DFT results

[r²SCAN+rVV10] SrCaBi6 (Fm-3m) (remark: with spin-orbit coupling): ΔE vs. competing phases = 55 meV per atom
[DFT (r2SCAN)] ZnPb2TeF4 (Pmn21) (remark: with spin-orbit coupling): ΔE vs. competing phases = 45 meV per atom
[DFT (r2SCAN)] AuKC (Cmcm) (remark: with spin-orbit coupling): ΔE vs. competing phases = 32 meV per atom
[DFT (r2SCAN)] ordered Rb0.5Li0.5Ba0.5Ca0.5H3 (F-43m): ΔE vs. competing phases = 77 meV per atom
[r²SCAN+rVV10] Re2Ta2CrO15 (P-1): ΔE vs. competing phases = 30 meV per atom
[DFT (r2SCAN)] Na2Sb2HTe2O12F (Imm2): ΔE vs. competing phases = 24 meV per atom
[DFT (r2SCAN)] TlZr (Cmcm): ΔE vs. competing phases = 112 meV per atom, N(EF) = 0.79 per eV per atom
[r²SCAN+rVV10] Bi15RuLa32Sb15Te (Pm-3m): ΔE vs. competing phases = 28 meV per atom, N(EF) = 0.05 per eV per atom
[DFT (r2SCAN)] Sc3AsS3 (I4132): ΔE vs. competing phases = 15 meV per atom
[DFT (r2SCAN)] Ga6Rh6Sr5 (Im-3m): ΔE vs. competing phases = 212 meV per atom, N(EF) = 0.68 per eV per atom
[DFT (r2SCAN)] Mg15Ti16RuO48 (R3): ΔE vs. competing phases = 43 meV per atom, cohesive energy per atom = 6.18 eV atom⁻¹
[r²SCAN+U] LiMoO2 (Pmmn): ΔE vs. competing phases = 30 meV per atom
[r²SCAN+rVV10] Ga2TlLi3O6 (Cmc21): ΔE vs. competing phases = 28 meV per atom
[r²SCAN+rVV10] InPb5Cs6Br18 (P-1): ΔE vs. competing phases = 21 meV per atom
[DFT (r2SCAN)] BiBaCsTeO6 (P4/nmm): ΔE vs. competing phases = 3 meV per atom
[DFT (r2SCAN)] Sc4Sr3O9 (R3): ΔE vs. competing phases = 27 meV per atom, cohesive energy per atom = 6.48 eV atom⁻¹
[DFT (r2SCAN)] TaPt5Si (P4/mmm) (remark: with spin-orbit coupling): ΔE vs. competing phases = 32 meV per atom
[r²SCANh] NbTa15CuAg15O48 (P1): ΔE vs. competing phases = 19 meV per atom
[DFT (r2SCAN)] Bi2Pd15La3 (P63/mmc) (remark: with spin-orbit coupling): ΔE vs. competing phases = 44 meV per atom
[r²SCAN+rVV10] Mo2HgTe4 (P-3m1) (remark: with spin-orbit coupling): ΔE vs. competing phases = 31 meV per atom
[DFT (r2SCAN)] BiGeBO5 (P31) (remark: with spin-orbit coupling): ΔE vs. competing phases = 54 meV per atom
[DFT (r2SCAN)] NaHf2Ta2Al13Si (P4/nmm): ΔE vs. competing phases = 11 meV per atom, N(EF) = 0.16 per eV per atom
[DFT (r2SCAN)] Sr5O4Te (Cmmm): ΔE vs. competing phases = 64 meV per atom
[r²SCAN+D4] Nb2TeBr3 (C2/m) (remark: with spin-orbit coupling): ΔE vs. competing phases = 51 meV per atom